We ran r2SCAN on Ti8Sn4ON3 (#164) and found that its formation energy is -1.22 eV/atom.
When Ti2NbAl5 (I4/mmm) is calculated with r2SCAN, the interband ε2 (3 eV) is 15 and the interband ε2 (5 eV) is 12.
We ran r2SCAN+rVV10 on RbCuTe (#187) and found that its electrons per atom (filled shells, Te 5p) is 5.0 and its band centre from the valence band top (filled shells, Te 5p) is -3.06 eV.
We ran r2SCAN on BaPd3Si2 (#12) and found that its elastic constant (C46) is -0.1 GPa.
We ran r2SCAN+rVV10 on C14H18Cl2N2Pd (#2) and found that its electrons per atom (filled shells, C 2p) is 2.8, its band centre from the valence band top (filled shells, C 2p) is -4.89 eV, its electrons per atom (filled shells, Cl 3p) is 5.6 and its band centre from the valence band top (filled shells, Cl 3p) is -1.70 eV.
We ran r2SCAN+rVV10 on Sn3Te2S (#71) and found that its theoretical band gap is 0.00 eV.
We ran r2SCAN+rVV10 on La2MgBi5 (#65) and found that its absorption of a small sphere in water (400 to 700 nm) is 15 μm²/μm³ and its absorption of a small sphere in water (700 to 1350 nm) is 4.7 μm²/μm³.
We ran r2SCAN on Ca4SiN4 (#2) and found that its bulk modulus is 100 GPa.
When Sr2NiGa (#160) is calculated with r2SCAN+rVV10, the field gradient Vzz (Ni) is 2.73 ×10²¹ V/m², the field gradient's asymmetry (Ni) is 0.00, the quadrupole coupling size (Ni) is 10.7 MHz, the highest NQR line (Ni) is 5.36 MHz, the field gradient Vzz (Ga) is 7.13 ×10²¹ V/m² and the field gradient's asymmetry (Ga) is 0.00.
We ran r2SCAN + SOC on L12 VCo3 and found that its orbital moments (spins along a, V) is -0.015 μB and its orbital moments (spins along a, Co) is 0.045 μB.
We ran r2SCAN+rVV10 on C15H22O2 (#4) and found that its volume is 8.0 Å³/atom.
We ran r2SCAN on Mg2MoO4(SeO3) (#4) and found that its bulk over shear modulus is 1.88, its longitudinal sound speed is 4.98 km/s, its transverse sound speed is 2.78 km/s, its mean sound speed is 3.09 km/s, its Debye temperature is 383 K and its minimum lattice thermal conductivity is 1.0 W/(m K).
When C16H13N3O5 (#4) is calculated with r2SCAN+rVV10, the electron mass (along b) is 5.3 m_e and the electron mass (along a) is 32 m_e.
We ran r2SCAN on YSc4Hf (#38) and found that its formation energy is 0.06 eV/atom.
When Cs2CdTe2 (#72) is calculated with HSE06, the theoretical band gap is 2.84 eV.
When Y4TiO4Se4 (#12) is calculated with r2SCAN, the mean Bader charge (Y) is 2.13 e, the mean Bader charge (Ti) is 1.97 e, the mean Bader charge (O) is -1.39 e and the mean Bader charge (Se) is -1.24 e.
We ran r2SCAN+rVV10 shifted to the HSE06 gap on InAlSe3 (P61) and found that its refractive index at 589 nm (across c) is 2.72 and its refractive index at 589 nm (along c) is 2.69.
When CaIr4Ga6 (#121) is calculated with r2SCAN, the states at the Fermi level is 0.53 per eV per atom.
When VWCr2 (#225) is calculated with r2SCAN, the formation energy is 0.05 eV/atom.
We ran r2SCAN on Ge(TeO3)2 (#14) and found that its electron density of states mass is 4.6 m_e, its effective density of conduction states at 300 K is 2.5e+20 per cm³, its distance to the next conduction band is 0.00 eV, its hole mass is 3.0 m_e, its hole density of states mass is 4.2 m_e and its effective density of valence states at 300 K is 2.2e+20 per cm³.
We ran r2SCAN on Ca2Cu3Si (#8) and found that its absorption of a small sphere in water (400 to 700 nm) is 20 μm²/μm³ and its absorption of a small sphere in water (700 to 1350 nm) is 4.9 μm²/μm³.
We ran r2SCAN+rVV10 on C15H11N3O3 (#9) and found that its elastic constant (C44) is 7.8 GPa, its elastic constant (C55) is 13.2 GPa, its elastic constant (C66) is 3.7 GPa, its elastic constant (C15) is -17.4 GPa, its elastic constant (C25) is 2.2 GPa and its elastic constant (C35) is -5.1 GPa.
We ran r2SCAN+U shifted to the HSE06 gap on Fr2KV3F12 (R-3) and found that its onset of direct absorption at 1 per μm is 3.33 eV, its theoretical onset above band gap is 0.00 eV, its onset of direct absorption at 10 per μm is 3.34 eV, its direct absorption at 589 nm is 0.00 per μm and its efficiency of an ideal solar cell 0.5 μm thick by direct absorption is 0.9 %.
We ran r2SCAN on CaPd4P2 (#136) and found that its unscreened plasma energy of free electrons is 3.85 eV, its least unscreened plasma energy over polarisations is 3.64 eV, its lowest plasmon is 15.94 eV, its plasmonic quality −ε1/ε2 at 633 nm is 0.46, its sunlight absorbed by an opaque piece is 38 % and its daylight through a 10 nm film is 35 %.
We ran r2SCAN on PdRuO4 (#65) and found that its field gradient Vzz (Ru) is 8.27 ×10²¹ V/m², its field gradient's asymmetry (Ru) is 0.41, its quadrupole coupling size (Ru) is 92.0 MHz and its highest NQR line (Ru) is 26.8 MHz.
We ran r2SCAN+U+rVV10 on Tl2NiCl2F2 (#12) and found that its magnetic moment is 0.00 μB/atom.
When IrV5Te12 (#8) is calculated with r2SCAN+rVV10, the states at the Fermi level is 0.34 per eV per atom.
We ran r2SCAN on La3CuAl3Sn2 (#189) and found that its reflectance (450 nm) is 53 %, its reflectance (550 nm) is 58 %, its reflectance (633 nm) is 57 % and its reflectance (650 nm) is 57 %.
When CaYCo (#12) is calculated with r2SCAN, the resistivity times mean free path along worst axis is 52.9 ×10⁻¹⁶ Ω m².
We ran r2SCAN on Ba3Ti2S7 (I4/mmm) and found that its electron mass (in the ab plane) is 0.17 m_e.
We ran r2SCAN on KPt4B4 (#87) and found that its volume is 13.8 Å³/atom.
When CaLaAg4Si4 (#123) is calculated with r2SCAN, the shear modulus is 51.8 GPa, the Young's modulus is 131 GPa, the Poisson ratio is 0.26, the density is 6.18 g/cm³, the hydrostatic bulk modulus is 91.0 GPa and the universal anisotropy index is 0.14.